First-principles data

lithium metatantalate (Pnma) by r2SCAN meta-GGA -> formation energy -2.8 eV/atom; vs measured: LiTaO3 (hexagonal, R3c): formation enthalpy = -1419.2 kJ/mol (298 K)
CaPbTe2 (I4_1/amd) by r2SCAN+rVV10 -> formation energy -1.2 eV/atom
YAlCO (P6_3mc) by rev-vdW-DF2 -> formation energy -1.8 eV/atom
Mg2CdSeS2 (Cmc2_1) by r2SCAN+rVV10 -> formation energy -1.3 eV/atom
Ti2WSi2 (P4/mbm) by r2SCAN meta-GGA -> formation energy -0.7 eV/atom
ZrTa2N (I4/mmm) by r2SCAN meta-GGA -> formation energy -1.0 eV/atom
BeP2 (C2/c) by r2SCAN+rVV10 -> formation energy -0.4 eV/atom
Mg2CdZnSe4 (I-42m) by r2SCANh -> formation energy -1.2 eV/atom
GeSb4Se4 (P-3m1) by HSE06 hybrid DFT -> formation energy -0.2 eV/atom
Bi2GeO5 (Pnma) by r2SCAN+rVV10 -> formation energy -1.5 eV/atom
Al2SiSe (I-42d) by HSE06 hybrid DFT -> formation energy -0.4 eV/atom
Sr3Ga3N5 (C2/c) by r2SCAN meta-GGA -> formation energy -0.7 eV/atom
MnCo3B4 (Pm) by r2SCAN meta-GGA -> formation energy -0.3 eV/atom
La2Pt4ZnSi3 (P-4m2) by r2SCAN meta-GGA -> formation energy -1.1 eV/atom
Mg2Pd5Sn (Pbam) by r2SCAN meta-GGA -> formation energy -0.7 eV/atom
GeSe2 (P-3m1) by optB88-vdW -> formation energy -0.1 eV/atom; vs measured: GeSe2 (phase not stated): formation enthalpy = -0.322 eV/atom (single crystal, 298.15 K, mean of two discrepant calorimetric methods, uncertainty 12 kJ/mol, fluorine combustion)